Simulation summary

When PtCo2Ni (P3m1) is calculated with PW91, the density of states within about 0.2 eV of the Fermi energy is 0.902 states/eV per atom, the average band velocity magnitude at E_F is 3.513 10⁵ m/s, the spin polarization near the Fermi level is -62.27 % and the largest single-site spin moment (m_max) is 1.797 μ_B.
We ran MACE-MPA-0 (machine-learned potential) on LiTaRu2 (Fm-3m) and found that its G_VRH is 80.77 GPa, its polycrystalline Young's modulus (Hill) is 209.1 GPa, its second-order elastic constant C11 is 300.1 GPa, its second-order elastic constant C12 is 104.3 GPa, its second-order elastic constant C44 is 71.00 GPa and its polycrystalline Poisson's ratio ν (Hill average) is 0.294.